Simulation summary

| formula | functional | interface energy per unit area [J/m^2] |
|---|---|---|
| Ni3Si on AlN(10-10) | DFT-r2SCAN | 2.50 |
| YZn contact to N-terminated diamond (110) | DFT-r2SCAN | 3.79 |
| ZrSi2 contact to InGaAs2 (001) | DFT-r2SCAN | -0.02 |
| Mg5Ga2 contact to 4H-SiC (000-1) | DFT-r2SCAN | 1.26 |
| YB2 contact to β-Ga2O3 (001) | DFT-r2SCAN | -2.66 |
| CoAl contact to AlGaSb2 (001) | DFT-r2SCAN | 1.10 |
| TiPt8 contact to Ga2AsP (001) | DFT-r2SCAN | 0.32 |
| Ho on GaSb(001) | DFT-r2SCAN | -2.39 |
| YCu2 contact to AlN (0001) | DFT-r2SCAN | 1.34 |
| MgEr contact to c-BN (110) | DFT-r2SCAN | 1.69 |
| Cu2Sb contact to GaN (0001) | DFT-r2SCAN | 1.37 |
| HfZn2 on 3C-SiC(110) | DFT-r2SCAN | 1.74 |
| LuSi contact to Si (111), with segregated Ti | DFT-r2SCAN | 0.58 |
| PtSn contact to GaSb (100) | DFT-r2SCAN | 0.58 |
| Ta2C contact to AlN (000-1) | DFT-r2SCAN | 1.83 |
| Tl contact to Ga2AsSb (001) | DFT-r2SCAN | 0.48 |
| Nb5Sb4 contact to SiGe (100) | DFT-r2SCAN | 0.93 |
| GdSi contact to Si (100), with segregated Ti | DFT-r2SCAN | 0.61 |
| Re contact to InGaP2 (001) | DFT-r2SCAN | 1.19 |
| Ni2Si contact to Si (111), with segregated Ag | DFT-r2SCAN | 0.81 |
| Nb3Au2 contact to CdTe (001) | DFT-r2SCAN | 0.97 |
| PtSn2 contact to SiGe (110) | DFT-r2SCAN | 0.70 |
| TiGa3 contact to H-terminated diamond (100) | DFT-r2SCAN | 1.47 |
| Bi contact to 6H-SiC (0001) | DFT-r2SCAN | 1.85 |